{"formula": "HfTa5Mo4", "sg": "P4/mmm", "case": "(101) surface, 12.6 Å film", "xc": "r2SCAN+SOC", "remark": "doubtful: it includes the strain energy of another functional's geometry", "E_surf [J/m2]": 3.00}
{"formula": "BaPtAuBiSb", "sg": "P21/m", "case": "(100) surface, 9.8 Å film", "xc": "r2SCAN", "E_surf [J/m2]": 0.57}
{"formula": "Au3Ag2In4 intermetallic", "sg": "No. 156", "case": "(11-20) slab, slab thickness = 6.7 Å", "xc": "PBEsol", "E_surf [J/m2]": 0.78}
{"formula": "PbBrI", "sg": "Pnma", "case": "(001) surface, 10.6 Å film", "xc": "HSE06", "remark": "doubtful: it includes the strain energy of another functional's geometry", "E_surf [J/m2]": 0.19}
{"formula": "Ir2Pt", "sg": "P-3m1", "case": "(0001) surface, 20.0 Å film", "xc": "PBEsol", "E_surf [J/m2]": 2.93}
{"formula": "Cd4ZnS4Te", "sg": "I-4m2", "case": "(100) surface, 4.1 Å film", "xc": "r2SCAN", "E_surf [J/m2]": 0.34}
{"formula": "Mg3PtPd2Ga3 intermetallic", "sg": "No. 189", "case": "(10-10) slab, slab thickness = 18.0 Å", "xc": "PBEsol", "E_surf [J/m2]": 1.32}
{"formula": "Hf5MoFe4", "sg": "P4/mmm", "case": "(110) surface, 8.8 Å film", "xc": "r2SCAN+rVV10", "remark": "doubtful: it includes the strain energy of another functional's geometry", "E_surf [J/m2]": 2.46}
{"formula": "WPt5Zn4", "sg": "P4/mmm", "case": "(101) surface, 8.3 Å film", "xc": "HSE06", "remark": "doubtful: it includes the strain energy of another functional's geometry", "E_surf [J/m2]": 1.98}
{"formula": "SrCa3Ge2", "sg": "Pmc21", "case": "(110) surface, 4.3 Å film", "xc": "PBEsol", "E_surf [J/m2]": 0.76}
{"formula": "Li2O (lithium oxide)", "sg": "No. 62", "case": "(001) slab, slab thickness = 11.7 Å", "xc": "rev-vdW-DF2", "remark": "doubtful: it includes the strain energy of another functional's geometry", "E_surf [J/m2]": 0.79}
{"formula": "CaLa2Zn intermetallic", "sg": "No. 71", "case": "(001) slab, slab thickness = 12.3 Å", "xc": "HSEsol+SOC", "remark": "doubtful: it includes the strain energy of another functional's geometry", "E_surf [J/m2]": 1.08}
{"formula": "Pt4Sn intermetallic", "sg": "No. 74", "case": "(001) slab, slab thickness = 7.3 Å", "xc": "HSE06", "remark": "doubtful: it includes the strain energy of another functional's geometry", "E_surf [J/m2]": 1.69}
{"formula": "NbNiSi", "sg": "P4/nmm", "case": "(100) surface, 7.1 Å film", "xc": "PBEsol", "E_surf [J/m2]": 2.98}
{"formula": "NiAs-type CoSb(11-20) surface", "case": "slab thickness = 3.8 Å", "xc": "SevenNet-0 (machine-learned potential)", "E_surf [J/m2]": 0.91}
{"formula": "YFe2BSi", "sg": "I4mm", "case": "(100) surface, 5.6 Å film", "xc": "r2SCAN", "E_surf [J/m2]": 1.97}
{"formula": "TaV2Si6 (tantalum vanadium silicide)", "sg": "No. 21", "case": "(001) slab, slab thickness = 19.2 Å", "xc": "HSE06", "remark": "doubtful: it includes the strain energy of another functional's geometry", "E_surf [J/m2]": 2.45}
{"formula": "MgLaCu2Al intermetallic", "sg": "No. 119", "case": "(100) slab, slab thickness = 4.1 Å", "xc": "HSEsol", "remark": "doubtful: it includes the strain energy of another functional's geometry", "E_surf [J/m2]": 1.16}
{"formula": "SrPdP (strontium palladium phosphide)", "sg": "No. 187", "case": "(11-20) slab, slab thickness = 10.2 Å", "xc": "BLYP", "remark": "doubtful: it includes the strain energy of another functional's geometry", "E_surf [J/m2]": 0.81}
{"formula": "Ag1 Br4 H2 Rb1(010) surface", "sg": "No. 23", "case": "slab thickness = 4.0 Å", "xc": "PBEsol", "E_surf [J/m2]": 0.07}
{"formula": "SrYAuSe3 (strontium yttrium gold selenide)", "sg": "No. 11", "case": "(010) slab, slab thickness = 4.1 Å", "xc": "HSE06", "E_surf [J/m2]": 0.49}
{"formula": "La3 S1 Sb2(10-10) surface", "sg": "No. 164", "case": "slab thickness = 15.3 Å", "xc": "r2SCAN", "E_surf [J/m2]": 1.29}
{"formula": "BaNiZnAs2 (barium nickel zinc arsenide)", "sg": "No. 119", "case": "(100) slab, slab thickness = 6.1 Å", "xc": "PBEsol", "E_surf [J/m2]": 0.86}
{"formula": "Ta5Co intermetallic", "sg": "No. 65", "case": "(010) slab, slab thickness = 13.3 Å", "xc": "r2SCAN", "E_surf [J/m2]": 2.69}
{"formula": "Zr3C (zirconium carbide)", "sg": "No. 166", "case": "(11-20) slab, slab thickness = 6.5 Å", "xc": "HSE06", "remark": "doubtful: it includes the strain energy of another functional's geometry", "E_surf [J/m2]": 2.13}
{"formula": "YPd2Ge2", "sg": "I4/mmm", "case": "(100) surface, 4.2 Å film", "xc": "optB88-vdW", "remark": "doubtful: it includes the strain energy of another functional's geometry", "E_surf [J/m2]": 1.32}
{"formula": "CoPtCu2 intermetallic", "sg": "No. 99", "case": "(110) slab, slab thickness = 7.5 Å", "xc": "LDA", "remark": "doubtful: it includes the strain energy of another functional's geometry", "E_surf [J/m2]": 2.39}
{"formula": "Cu2 S3 Si1(100) surface", "sg": "No. 44", "case": "slab thickness = 10.9 Å", "xc": "r2SCAN+D4", "E_surf [J/m2]": 0.46}
{"formula": "Ba2PtSi (barium platinum silicide)", "sg": "No. 38", "case": "(010) slab, slab thickness = 5.0 Å", "xc": "HSE06", "remark": "doubtful: it includes the strain energy of another functional's geometry", "E_surf [J/m2]": 0.40}
{"formula": "Nb8Mn", "sg": "I4/mmm", "case": "(100) surface, 14.5 Å film", "xc": "r2SCAN+rVV10", "E_surf [J/m2]": 2.72}
{"formula": "GdCu2Si2", "sg": "I4/mmm", "case": "(100) surface, 5.9 Å film", "xc": "PBEsol", "E_surf [J/m2]": 1.82}
{"formula": "UIrAl intermetallic", "sg": "No. 189", "case": "(10-10) slab, slab thickness = 5.9 Å", "xc": "r2SCAN", "remark": "doubtful: it includes the strain energy of another functional's geometry", "E_surf [J/m2]": 1.69}